Simulation summary

Crystal	Space group	Case	Functional	Result
trigonal Ba3OS2	P-3m1	P3m1-ordered, unlike-pair fraction 33%	r2SCAN+D3(BJ)-ATM	energy relative to the P-3m1 order with 33% unlike pairs 0.000 meV/atom
tetragonal VBaO2H	P4/mmm	-	GAM	net moment 0.00 μB per atom
tetragonal Co5Y2As2	P4/mmm	-	hybrid DFT (HSE06)	density of states within about 0.2 eV of the Fermi level 0.226 states/eV per atom; spin polarisation near the Fermi level -1.47 %; largest spin moment on one atom 1.883 μB
KLiSn4Cl10	I422	-	HSE06@PBE	computed smallest direct gap 3.746 eV
orthorhombic AlIn3ScN5	Imm2	biaxially strained by +3% in the (001) plane	r2SCAN+SOC	energy relative to the unstrained cell 10.24 meV/atom; mean in-plane stress, positive in tension 3.726 GPa
cubic Co2TiZr	Fm-3m	biaxially strained by -0.8% in the (111) plane	N12	computed band gap 0.00 eV
trigonal SrSbAsO6	P-31c	-	DFT-PBEsol	mean electron mass 0.41 electron masses
cubic InPd3	Pm-3m	biaxially strained by +3.6% in the (110) plane	PET-OMAD-S (machine-learned potential)	energy relative to the unstrained cell 28.06 meV/atom; mean in-plane stress, positive in tension 7.824 GPa
tetragonal FeMo4Ti5	P4/mmm	-	DFT-PBEsol	volume 14.7 Å³ per atom
trigonal WHfSe2Te2	P3m1	external pressure of 1.5 GPa	hybrid DFT (HSE06)	computed band gap 0.00 eV
Cu2CaSiSSe3	Cm	-	PET-OMat-S (machine-learned potential)	lowest optical phonon at the zone centre (negative if imaginary) 29.10 cm⁻¹
Sn5S3Se6Te	P3m1	on the lattice of Pt5S3Se6Te	rev-vdW-DF2	computed band gap 0.00 eV
Nb2VNi	Ama2	-1.6% uniaxial strain along [010]	DFT-PBEsol	volume 14.6 Å³ per atom
tetragonal Cd2CuV	P4/mmm	-	DFT (LDA)	volume 15.6 Å³ per atom
tetragonal TlCu2Se2	I4/mmm	-	DFT (r2SCAN)	density of states within about 0.2 eV of the Fermi level 0.464 states/eV per atom
orthorhombic Ni2PdPt2Fe3	Pmmm	-	DFT (LDA)	density of states within about 0.2 eV of the Fermi level 0.735 states/eV per atom; spin polarisation near the Fermi level -36.99 %; largest spin moment on one atom 2.902 μB